Computed values

single Ta adatom at a square-microfacet (A-type) step on the Pt(111) surface
functional: DFT-PBEsol
remark: the same calculation in r2SCAN+rVV10 missed its lab check on barriers; the adatom is metastable, as it's lower once it enters or rearranges the surface
migration barrier on the upper terrace, by hopping: 0.140 eV
activation energy for adatom hopping along the foot of the step: 1.065 eV
E_hop for descent over the step (from the upper edge): 1.423 eV
ESB for a descending hop (descent transition state relative to terrace transition state): 1.106 eV
Ea for step descent by exchange (initial state at the upper step edge): 0.029 eV
Schwoebel barrier for exchange at the step edge (descent saddle less terrace saddle): -0.289 eV